Calculated properties

Within r2SCAN molecular dynamics, one impact of a neutral 25 eV Ar atom on clean Si(100)-p(2×2) asymmetric-dimer surface after addition of 13.5 F/nm² (incident along the normal, on a line that passes 0.72 Å from F 1.0 Å above the top and 1.81 Å from Si 0.2 Å below the top, slab at 0 K) (remark: not checked against measurements; one trajectory, not a mean) is found to have a KE of reflected Ar of 1.18 eV, a fraction of incident energy retained by the reflected Ar of 4.7 %, an angle between the outgoing direction of the reflected Ar and the surface normal of 41 ° and an angular deflection of the scattered argon from its initial direction of 139 °.